- RuPdGa2 [Fm-3m]: r²SCAN ΔH_f -0.45 eV/atom
- Co2VO4 [Cm]: r2SCAN+U ΔH_f -1.75 eV/atom
- Li3CaF5 [Immm, no. 71]: r²SCAN ΔH_f -3.47 eV/atom
- RbGe3As3 [Cmc2_1, no. 36]: r²SCAN ΔH_f -0.26 eV/atom
- Ag2Ba9Se8 [R-3m, no. 166], spin-restricted: PBE ΔH_f -1.78 eV/atom
- Er2MgTe4 [Fd-3m, no. 227]: PBE ΔH_f -1.23 eV/atom
- PbGeF6 [R-3m, no. 166]: PBE ΔH_f -2.43 eV/atom
- TlSe-type In0.5Ga0.5Te [I4/mcm, no. 140]: r²SCAN ΔH_f -0.36 eV/atom
- Co3Be2Si [P-3m1, no. 164]: r²SCAN ΔH_f -0.42 eV/atom
- NiRhZnAl [F-43m]: r²SCAN ΔH_f -0.64 eV/atom
- Cr2OsO6 [P4_2/mnm, no. 136]: r²SCAN ΔH_f -1.88 eV/atom
- LaMnSb2 [P4/nmm, no. 129]: r2SCAN+rVV10 ΔH_f -0.86 eV/atom
- KBiTc2O6 [R3, no. 146]: HSE06+D3 ΔH_f -1.51 eV/atom
- LiRh3B [Pm-3m, no. 221]: r²SCAN ΔH_f -0.14 eV/atom
- TlBr [P4/nmm]: PBE ΔH_f -0.84 eV/atom [experiment: TlBr (Pm-3m): formation enthalpy = -173.2 kJ/mol (298.15 K)]
- La2Rh5B4 [Fmmm, no. 69]: r²SCAN ΔH_f -0.76 eV/atom
- La5PbBi2 [Ama2, no. 40]: r²SCAN ΔH_f -0.92 eV/atom
- W [Im-3m]: r²SCAN ΔH_f 0.00 eV/atom
- MgH6F8 [P-3, no. 147]: r2SCAN+rVV10 ΔH_f -2.10 eV/atom
- KRu(CO3)2 [R-3, no. 148]: r²SCAN ΔH_f -1.45 eV/atom
- ordered Na0.5Li2.5P [P4/mmm, no. 123]: LAK ΔH_f -0.67 eV/atom
- ScCoIr2B2 [Cmmm, no. 65]: r²SCAN ΔH_f -0.65 eV/atom
- SrSmNiO4 [I4mm]: PBE ΔH_f -2.32 eV/atom
- TlPrHgTe3 [Cmcm, no. 63]: r2SCAN+rVV10 ΔH_f -0.88 eV/atom